InGaZnO4 in the amorphous state, Ga atom (neighbours O at 1.88, 1.90, 1.96 and 2.00 Å; H at 1.68 Å; nearest metal In at 2.95 Å; 1.68 Å from the defect) at an O vacancy holding two H (charge +2; as one H on metal and a hydroxyl; the missing O was bonded to 2 In, 1 Ga and 1 Zn; nearest metals Ga at 2.0 Å, In at 2.2 Å, Zn at 2.5 Å, In at 2.5 Å and Zn at 3.2 Å); HSE06 on r²SCAN geometries (remark: such values missed their lab check; a learned potential made the glass); NQCC C_Q for Ga-71: -9.2 MHz; electric field gradient asymmetry parameter: 0.67